Hf5Pd (space group P4/mmm) | optB88-vdW (remark: doubtful: it includes the strain energy of another functional's geometry) | ΔE$_f$: -0.23 eV per atom
Cu2TlAlSe2S2 (space group P1) | r2SCAN | ΔE$_f$: -0.58 eV per atom
YNbGa (space group P4/nmm) | r2SCAN | ΔE$_f$: -0.49 eV per atom
Cd5SSe4 (space group R3m) | LAK (remark: doubtful: it includes the strain energy of another functional's geometry) | ΔE$_f$: -0.84 eV per atom
TlKHgTe (space group F$\bar{4}$3m) | PBEsol | ΔE$_f$: -0.44 eV per atom
BeAg2SnS4 (space group I-42m) | PBEsol | ΔE$_f$: -0.42 eV per atom
PbCdSe$_2$ (space group P$\bar{4}$m2) | r2SCAN | ΔE$_f$: -0.58 eV per atom
ScCu$_4$Ga (space group Cmmm) | r2SCAN+SOC | ΔE$_f$: -0.27 eV per atom